Crystal  Symmetry  System  experiment  Theory  Result
N1 O1 Sc2  C2/m, no. 12  -  -  DFT-LDA  density of states within about 0.4 eV of the Fermi level 0.278 states/eV per atom
magnetite (Fe3O4)  Fd-3m, no. 227  +3% uniaxial strain parallel to [001]  unstrained Fe3O4 (Fd-3m): ordered moment = 3.82 μB (for Fe, A site, polarized neutron diffraction)  r2SCAN+rVV10  density of states within about 0.4 eV of the Fermi level 0.476 states/eV per atom; spin polarisation near the Fermi level -99.86 %; largest spin moment on one atom 3.956 μB; energy relative to the unstrained cell 4.174 meV/atom; uniaxial stress, positive in tension 4.320 GPa
Ta2V3Al  R-3m  -  -  BEEF-vdW  density of states within about 0.4 eV of the Fermi level 1.122 states/eV per atom
Ba4MgZn3Al2  Cm  -  -  r2SCAN+SOC  density of states within about 0.4 eV of the Fermi level 0.633 states/eV per atom; energy of mixing from Ba2Zn2Al and Ba2Mg2Al in the Immm structure 5.795 meV/atom
As1 Nb8 P7  Cmm2, no. 35  under 12 GPa  -  N12  density of states within about 0.4 eV of the Fermi level 0.209 states/eV per atom
S8 Sn1 V2 W1  Pmm2, no. 25  -  -  DFT (PBEsol)  density of states within about 0.4 eV of the Fermi level 0.479 states/eV per atom; spin polarisation near the Fermi level 11.38 %; largest spin moment on one atom 1.249 μB
Pt5Ga  P2/m  -  -  DFT (PBEsol)  density of states within about 0.4 eV of the Fermi level 0.804 states/eV per atom; highest zone-centre vibration of the computed cell 209.5 cm⁻¹
Mo1 Pd10 Ta1  C2/m, no. 12  -  -  DFT (r2SCAN)  density of states within about 0.4 eV of the Fermi level 0.657 states/eV per atom
In1 La1 N1 Sc2  P4/mmm, no. 123  -  -  HISS  density of states within about 0.4 eV of the Fermi level 0.499 states/eV per atom; highest zone-centre vibration of the computed cell 446.8 cm⁻¹
Hf3Nb3Pd2  Immm  -  -  DFT-LDA  density of states within about 0.4 eV of the Fermi level 0.907 states/eV per atom
Hf2SnNbO8  Cmm2  -  -  WC  density of states within about 0.4 eV of the Fermi level 0.241 states/eV per atom
Mo1 Nb8 W1  P-1, no. 2  -  -  AM05  density of states within about 0.4 eV of the Fermi level 1.126 states/eV per atom
Pt3 S1 Se2 Te3  R3, no. 146  -  -  SCAN+rVV10  density of states within about 0.4 eV of the Fermi level 0.286 states/eV per atom
Au3 Cu2  C2/m, no. 12  -  -  hybrid DFT (HSE06)  density of states within about 0.4 eV of the Fermi level 0.222 states/eV per atom
Ba2LaLuPd4P4  C2/m  -  -  DFT (PBEsol)  density of states within about 0.4 eV of the Fermi level 0.323 states/eV per atom; shear modulus (Hill average) 37.98 GPa; Young's modulus (Hill average) 100.4 GPa; highest zone-centre vibration of the computed cell 332.5 cm⁻¹; energy of mixing from BaLaPd2P2 and BaLuPd2P2 in the P-3m1 structure 13.22 meV/atom; Poisson's ratio (Hill average) 0.322
Rh3P2  P-4m2  -  -  WC  density of states within about 0.4 eV of the Fermi level 0.581 states/eV per atom
Ag2 Au1 Hf3 Zn6  Immm, no. 71  -  -  hybrid DFT (HSE06)  density of states within about 0.4 eV of the Fermi level 0.341 states/eV per atom; shear modulus (Hill average) 37.70 GPa; Young's modulus (Hill average) 101.8 GPa; highest zone-centre vibration of the computed cell 200.6 cm⁻¹; energy of mixing from HfAgZn2 and HfAuZn2 in the Fm-3m structure -0.810 meV/atom; Poisson's ratio (Hill average) 0.350
Y4Te3Se5  Fmm2  -  -  r2SCAN+SOC  density of states within about 0.4 eV of the Fermi level 0.155 states/eV per atom
LaRhC2  Amm2  -  -  rev-vdW-DF2  density of states within about 0.4 eV of the Fermi level 0.212 states/eV per atom
Pb5 Si1 Sn2  R3m, no. 160  -  -  SCAN+rVV10  density of states within about 0.4 eV of the Fermi level 0.224 states/eV per atom
B2 In5 Sb7  I-4m2, no. 119  -  -  DFT (r2SCAN)  density of states within about 0.4 eV of the Fermi level 0.126 states/eV per atom
Fe1 Ti2 V3  R-3m, no. 166  -  -  MS1  density of states within about 0.4 eV of the Fermi level 1.021 states/eV per atom
As2 C1 In3 Zr6  Cm, no. 8  -  -  hybrid DFT (HSE06)  density of states within about 0.4 eV of the Fermi level 0.373 states/eV per atom; energy of mixing from Zr2InAs and Zr2InC in the R3m structure 43.7 meV/atom
ScZrSiGeAs2  Pmm2  -  -  HSE12s  density of states within about 0.4 eV of the Fermi level 0.419 states/eV per atom; energy of mixing from ScZrGe2As2 and ScZrSi2As2 in the P4mm structure 4.183 meV/atom
Ga4 Nb1 Ta3  Cm, no. 8  -  -  r2SCAN+SOC  density of states within about 0.4 eV of the Fermi level 0.241 states/eV per atom; energy of mixing from NbGa and TaGa in the Cmcm structure 0.337 meV/atom
Ba1 Ca3 Mg6 Sr2  C2/m, no. 12  -  -  DFT (r2SCAN)  density of states within about 0.4 eV of the Fermi level 0.829 states/eV per atom; shear modulus (Hill average) 13.10 GPa; Young's modulus (Hill average) 32.74 GPa; highest zone-centre vibration of the computed cell 188.8 cm⁻¹; energy of mixing from BaCaMg2 and SrCaMg2 in the P4/mmm structure 2.274 meV/atom; Poisson's ratio (Hill average) 0.249
Bi1 S1 Sc2  C2/m, no. 12  -  -  AM05  density of states within about 0.4 eV of the Fermi level 0.646 states/eV per atom
Cu2 Ge2 Zr1  Fmmm, no. 69  -  -  hybrid DFT (HSE06)  density of states within about 0.4 eV of the Fermi level 0.264 states/eV per atom; highest zone-centre vibration of the computed cell 313.8 cm⁻¹
Ga1 Hf1 V1  P4/nmm, no. 129  -  -  WC  density of states within about 0.4 eV of the Fermi level 0.854 states/eV per atom
Nb3CuAu2Zn6  Cmmm  -  -  HISS+SOC  density of states within about 0.4 eV of the Fermi level 0.302 states/eV per atom
Ag1 Ni4 Sn1  F-43m, no. 216  -  -  WC  density of states within about 0.4 eV of the Fermi level 1.106 states/eV per atom
Bi1 Ti1 Zr1  I4/mmm, no. 139  -  -  optB86b-vdW  density of states within about 0.4 eV of the Fermi level 1.146 states/eV per atom